rev-vdW-DF2 predicts that solid C12H26Br2N2Si (SMILES CC1C(C)N(C(C)(C)C)[Si](Br)(Br)N1C(C)(C)C) (molecular solid, space group P21/c, 4 f.u. per primitive cell, ordered approximation to the disordered crystal) has a mean Si-Br bond length of 2.267 Å, a mean Si-N bond length of 1.705 Å, a shortest intermolecular H-H contact of 2.11 Å, a shortest intermolecular Br-H contact of 2.95 Å and a shortest intermolecular Br-Br contact of 3.64 Å.